{"compound": "A-type La₂O₃", "lab value": "La2O3 (C-form, Ia-3): optical gap = 5.6 eV (film, onset of strong absorption, UV absorption edge)", "method": "r²SCAN", "computed smallest direct band-gap energy E_g,dir [eV]": 4.35}
{"compound": "tetragonal Ga₅CuTi₂", "space_group": "P4/mmm, No. 123", "method": "r²SCAN", "modulus of elasticity in shear [GPa]": 73, "modulus of elasticity in tension [GPa]": 182}
{"compound": "CdI2-type TiTe₂ (0001)", "system": "slab: large", "method": "r²SCAN", "CH₃ adsorption energy using the regularized-restored SCAN (r²SCAN) functional [eV]": 1.39}
{"compound": "trigonal Pd₈Rh₉Mn₄Mg₁₂Sr₂", "space_group": "P3̄m1, No. 164", "method": "r2SCAN+rVV10", "remark": "the magnetic order is undecided", "maximum local magnetic moment [μ_B]": 3.95, "J_s [T]": 0.00, "magnitude of the spin polarisation P at the Fermi energy [%]": 0.00, "E(lowest non-FM order) − E(FM) [meV per magnetic atom]": -1}
{"compound": "hexagonal YLiGe", "space_group": "P6̄2m, No. 189", "method": "r²SCAN", "ρ_calc [g/cm³]": 4.56, "energy relative to competing phases [meV atom⁻¹]": -88, "cohesive energy [eV per atom]": 4.01, "density of states at the Fermi level [per eV per atom]": 0.04}
{"compound": "triclinic MgCu₃Ba₆Li₇Ge₄Si₂S₂₄", "space_group": "P1, No. 1", "system": "substitutional P impurity at the S site (PS)", "method": "r²SCAN", "acceptor emission bandwidth at RT [eV]": 0.31}
{"compound": "triclinic Ta₃AuBi₁₁LaO₂₈", "space_group": "P1, No. 1", "method": "HSE", "computed electronic band gap [eV]": 1.80}
{"compound": "monoclinic Al₄Sc₂Be₂O₁₁", "space_group": "C2/c, No. 15", "method": "r²SCAN", "atomic volume [Å³/atom]": 9.3}
{"compound": "rhombohedral RuBi₂₅O₄₀", "space_group": "R3, No. 146", "system": "bands: r2scan, kelvin: 600", "method": "r2SCAN+DMFT on the frontier bands at 600 K, paramagnetic", "computed electronic gap of the paramagnetic phase from dynamical mean-field theory applied to the frontier bands [eV]": 2.2, "single-axis long-lived local moment of the paramagnetic phase with the frontier bands treated in DMFT [μ_B]": 3}
{"compound": "tetragonal HfCaO₃", "space_group": "P4₂mc, No. 105", "method": "r2SCAN+U, scaled to measurement", "Mn²⁺ emission energy (r2SCAN+U) [eV]": 1.77}
{"compound": "CdZn3Se4", "space_group": "I-42m", "method": "r2SCAN+rVV10", "modulus of elasticity in shear [GPa]": 25, "modulus of elasticity in tension [GPa]": 66}
{"compound": "patronite VS₄", "space_group": "C2/c, No. 15", "system": "neutral vanadium-site vacancy (v_V)", "method": "r2SCAN+rVV10", "M_tot(with vacancy) − M_tot(pristine) [μ_B]": 1}
{"compound": "tetragonal Zr₄Ba₆O₁₃", "space_group": "P4/mmm, No. 123", "method": "r²SCAN", "ΔH_f [eV per atom]": -3.36}
{"compound": "YZnPO", "space_group": "R-3m", "method": "r²SCAN", "ρ_calc [g/cm³]": 5.09, "energy relative to competing phases [meV atom⁻¹]": -39, "cohesive energy [eV per atom]": 5.04}
{"compound": "LaBi5Sb2S12", "space_group": "P21/m", "method": "r2SCAN+rVV10", "ΔH_f [eV per atom]": -0.67}
{"compound": "cubic Al₁₅ZnIr₁₆", "space_group": "Fm3̄m, No. 225", "method": "r²SCAN", "compression modulus [GPa]": 252}
{"compound": "SrCa2(OH)F5", "space_group": "R-3m", "method": "r²SCAN", "atomic volume [Å³/atom]": 13.7}
{"compound": "tetragonal PbBe₈Ge₇P₁₆", "space_group": "P4̄, No. 81", "method": "r²SCAN", "ρ_calc [g/cm³]": 3.72, "energy relative to competing phases [meV atom⁻¹]": 37, "cohesive energy [eV per atom]": 3.88}
{"compound": "rhombohedral BeCO₃", "space_group": "R3̄c, No. 167", "method": "HSE", "computed electronic band gap [eV]": 6.58}
{"compound": "Ag16Mg7SnGe8Se32", "space_group": "P-4", "system": "(110) surface", "method": "r²SCAN", "remark": "may be polar", "surface formation energy [J m⁻²]": 0.40}
{"compound": "monoclinic NiMgP₂O₇ (110)", "space_group": "C2, No. 5", "method": "the study of adsorption in HSE06 (starting from r2SCAN's structures)", "CO adsorption energy (HSE06) [eV]": -0.52}
{"compound": "Zn3GaN3", "space_group": "R3m", "method": "r²SCAN", "compression modulus [GPa]": 161}
{"compound": "monoclinic CuYBaSe₃", "space_group": "P2₁/m, No. 11", "method": "r²SCAN", "atomic volume [Å³/atom]": 27.2}
{"compound": "hexagonal NiYbP", "space_group": "P6₃/mmc, No. 194", "method": "r²SCAN", "computed electronic band gap [eV]": 0.00}